Simulation summary

- gas-phase dissociative electron attachment e⁻ + Mo(NMe2)3 → Mo(NMe2)2⁻ + NMe2: B2GP-PLYP-D3(BJ)//ωB97X-D3(BJ) (remark: not checked against measurements; spin-contaminated) thermochemical threshold at 0 K 2.84 eV
- I⁺ fragment ion production via e⁻ + LuI2 → LuI + I⁺ + 2e⁻ in the gas phase: r²SCAN-D4//ωB97X-D3(BJ) (remark: not checked against measurements; includes a large, rough spin-orbit shift) thermochemical threshold at 0 K 13.86 eV
- I⁺ fragment ion production via e⁻ + GaHI → GaH + I⁺ + 2e⁻ in the gas phase: r²SCAN-D4//ωB97X-D3(BJ) (remark: not checked against measurements) thermochemical threshold at 0 K 12.37 eV
- gas-phase dissociative electron attachment e⁻ + GaMe2Br → GaMe2⁻ + Br: ωB97M-V//ωB97X-D3(BJ) (remark: not checked against measurements) thermochemical threshold at 0 K 3.07 eV
- F⁺ fragment ion production via e⁻ + MoF5 → MoF4 + F⁺ + 2e⁻ in the gas phase: PBE0-D3(BJ)//ωB97X-D3(BJ) (remark: not checked against measurements) thermochemical threshold at 0 K 21.35 eV
- Cl⁻ formation from gaseous TaCl4(NH2) by electron-induced ion-pair dissociation, leaving TaCl3(NH2)⁺: r²SCAN-D4//ωB97X-D3(BJ) (remark: not checked against measurements) thermochemical threshold at 0 K 7.07 eV
- gas-phase dissociative electron attachment e⁻ + Ru(EtCp) → Ru + EtCp⁻: CCSD(T)//ωB97X-D3(BJ) (remark: not checked against measurements; some of this molecule's thresholds have a large triples correction; an atom's spin-orbit lowering may be too small) thermochemical threshold at 0 K 1.70 eV
- electron-impact cracking of GeHFCl gas to GeHCl⁺ + F + 2e⁻: PBE0-D3(BJ)//ωB97X-D3(BJ) (remark: not checked against measurements) thermochemical threshold at 0 K 13.08 eV
- the gas-phase dissociative electron attachment e⁻ + Mo(CO)3(PMe3) → Mo(CO)3⁻ + PMe3: ωB97M-V//ωB97X-D3(BJ) (remark: not checked against measurements) thermochemical threshold at 0 K 0.63 eV
- gas-phase dissociative electron attachment e⁻ + Si(OH)2(OMe)2 → Si(OH)2(OMe)⁻ + OCH3: CCSD(T)//ωB97X-D3(BJ) (remark: not checked against measurements) thermochemical threshold at 0 K 4.02 eV
- the gas-phase dissociative electron attachment e⁻ + SnH2Et2 → SnHEt2⁻ + H: r²SCAN-D4//ωB97X-D3(BJ) (remark: not checked against measurements) thermochemical threshold at 0 K 1.48 eV
- gas-phase dissociative ionization e⁻ + EtCHO → CH3CHCHO⁺ + H + 2 e⁻, parent molecule: propanal: r²SCAN-D4//ωB97X-D3(BJ) thermochemical threshold at 0 K 12.38 eV
- gas-phase dissociative ionization e⁻ + InMe3(CO) → InMe3⁺ + CO + 2 e⁻: CCSD(T)//ωB97X-D3(BJ) (remark: not checked against measurements) thermochemical threshold at 0 K 8.27 eV
- the gas-phase dissociative electron attachment e⁻ + VO(NH2)3 → V(NH2)3 + O⁻: ωB97M-V//ωB97X-D3(BJ) (remark: not checked against measurements; unsure, as CCSD(T) disagrees) thermochemical threshold at 0 K 4.43 eV
- reaction Mo(O)HCl(g) + e⁻ → MoHCl⁺(g, rearranged) + O⁻(g) + e⁻: B2GP-PLYP-D3(BJ)//ωB97X-D3(BJ) (remark: not checked against measurements) thermochemical threshold at 0 K 13.59 eV
- gas-phase dissociative ionization e⁻ + HfPh(OMe)3 → Hf(OMe)3 + Ph⁺ + 2 e⁻: B2GP-PLYP-D3(BJ)//ωB97X-D3(BJ) (remark: not checked against measurements) thermochemical threshold at 0 K 12.12 eV